Calculated properties

HSE06 on r²SCAN geometries predicts that a Ga atom (bonded to 4 O; 2.62 Å from the defect) at interstitial H (charge -1; as H on metal; nearest metals Ga at 1.7 Å, In at 2.3 Å, Ga at 2.5 Å, Ga at 2.6 Å and Zn at 3.1 Å) in a-InGaZnO₄ (cooling rate 270 K/ps) (remark: such values missed their lab check; a learned potential made the glass; usually not the lowest form at this charge; the sign means little, as η is near 1) has a C_Q (e²qQ/h) of ⁷¹Ga of -15.6 MHz.